DFT results

monoclinic HfO$_{2}$, Lu$_\text{Hf}$–Sc$_\text{Hf}$ complex, lowest-energy configuration for each charge state by r²SCAN (remark: not checked against measurements) => V$_{rel}$ (q = 0) 7.9 Å^3, rate of change of formation energy with (001) in-plane biaxial tensile strain at charge 0 -131 meV/%, dE_f/dε (uniaxial stress ∥ [100], tensile ε > 0, q = 0) -78 meV/%